Q: What does SCAN+rVV10 give for Al₃Rh₅ (space group Cmmm) ((001) biaxial strain, ε_∥ = +1%, ε_⊥ = 0)?
A: The calculated band gap is 0.00 eV.

Task: estimate the PBEsol result for TaYGe (space group I4/mmm) (in the unit cell of YZrGe).
Answer: calculated band gap 0.00 eV